With r2SCANh, we obtain for CaZn2As2 [P-3m1] (at the lattice parameters of CaZn2P2) a theoretical band gap of 1.43 eV. With AM05, we obtain for GaBP2 [P-4m2] ((001) biaxial strain, ε = +2%) an elastic strain energy of 8.170 meV/atom and a mean in-plane normal stress in the tension-positive convention of 4.151 GPa.